DFT results

VTa2NbO8 (Cmmm) by revPBE (remark: doubtful: it includes the strain energy of another functional's geometry) → enthalpy of formation -2.4 eV per atom
orthorhombic WRu₃O₈ (Pmmm) by DFT-LDA → enthalpy of formation -1.7 eV per atom
tetragonal BaMgCd₂O₄ (P4/mmm) by MACE-MPA-0 (machine-learned potential) → enthalpy of formation -1.5 eV per atom
trigonal Al₂NP (P3̄m1) by DFT-LDA → enthalpy of formation -0.5 eV per atom
W3MoO12 (Pmmm) by DFT (PBEsol) (remark: doubtful: it includes the strain energy of another functional's geometry) → enthalpy of formation -2.1 eV per atom
Ga2In2AsSb3 (Pm) by MACE-MPA-0 (machine-learned potential) → enthalpy of formation -0.2 eV per atom
tetragonal Ti₂Ga₂SnGe (P4mm) by DFT (PBEsol) → enthalpy of formation -0.4 eV per atom
monoclinic InGaAl₅As₇ (Cm) by PET-OMat-S (machine-learned potential) → enthalpy of formation -0.4 eV per atom
trigonal Ti₂YScO₆ (P3m1) by vdW-DF (remark: doubtful: it includes the strain energy of another functional's geometry) → enthalpy of formation -3.3 eV per atom
tetragonal LaTiO₂S (P4/mmm) by vdW-DF-C09 (remark: doubtful: it includes the strain energy of another functional's geometry) → enthalpy of formation -2.9 eV per atom
HfSnSe4 (Imma) by SCAN (remark: doubtful: it includes the strain energy of another functional's geometry) → enthalpy of formation -0.9 eV per atom
HfAlB4 (Pmmm) by DFT-LDA → enthalpy of formation -0.5 eV per atom
trigonal AgPd₂AuSn₂ (P3m1) by DFT-LDA (remark: doubtful: it includes the strain energy of another functional's geometry) → enthalpy of formation -0.2 eV per atom
monoclinic Ca₂PbSnO₆ (C2/m) by DFT (PBE) → enthalpy of formation -2.0 eV per atom
Hf2ZrCN2 (Pm) by DFT (PBE) (remark: doubtful: it includes the strain energy of another functional's geometry) → enthalpy of formation -1.5 eV per atom
monoclinic AlB₂N₂P (Cm) by PBE+D3 (remark: doubtful: it includes the strain energy of another functional's geometry) → enthalpy of formation -0.6 eV per atom
211 MAX phase Cr₂AlC by WC (remark: doubtful: it includes the strain energy of another functional's geometry) → enthalpy of formation -0.2 eV per atom
rhombohedral ordered SnS₀.₅Se₀.₅ (R3̄m) by DFT (PBEsol) → enthalpy of formation -0.4 eV per atom
rhombohedral Bi₂S₃ (R3̄m) by LAK (remark: doubtful: it includes the strain energy of another functional's geometry) → enthalpy of formation -0.4 eV per atom [observed: Bi2S3 (bismuthinite, Pnma): formation enthalpy = -143.1 kJ/mol, or -0.2966 eV/atom]
orthorhombic Mo₂P₃F₃ (Cmmm) by r2SCAN+SOC (remark: doubtful: it includes the strain energy of another functional's geometry) → enthalpy of formation -0.9 eV per atom
trigonal SnZrSSe₃ (P3m1) by r2SCAN+rVV10 (remark: doubtful: it includes the strain energy of another functional's geometry) → enthalpy of formation -1.1 eV per atom
CuSe2NbO7 (Cmcm) by DFT-LDA (remark: doubtful: it includes the strain energy of another functional's geometry) → enthalpy of formation -1.5 eV per atom
hexagonal ordered W₀.₂₅Mo₀.₇₅S₂ (P6̄m2) by rVV10 → enthalpy of formation -1.0 eV per atom
Mg4NdNi (Cmmm) by DFT (PBE) → enthalpy of formation -0.1 eV per atom
TaNbC2 (Pmm2) by PET-OMat-S (machine-learned potential) → enthalpy of formation -0.2 eV per atom
CoTi2 (Fm-3m) by DFT (PBE) → enthalpy of formation 0.0 eV per atom
tetragonal Fe₄Co (I4/mmm) by DFT (PBEsol) → enthalpy of formation 0.0 eV per atom
LaAlO3 (I4/mcm) by DFT (PBE) → enthalpy of formation -3.3 eV per atom [observed: La2Al2O6 (R-3c): formation enthalpy = -3588 kJ/mol, or -3.7185 eV/atom (298 K)]
rhombohedral Sr₂SeSO₂ (R3m) by DFT (PBEsol) → enthalpy of formation -1.8 eV per atom
rock-salt NbC by DFT (PBEsol) → enthalpy of formation -0.6 eV per atom [observed: formation enthalpy = -138.1 kJ/mol (cubic, 298 K)]
HfTiO2S2 (Cmmm) by DFT (PBEsol) → enthalpy of formation -2.2 eV per atom
orthorhombic Y₃Mn₄Ga₄ (Immm) by DFT (PBE) → enthalpy of formation -0.3 eV per atom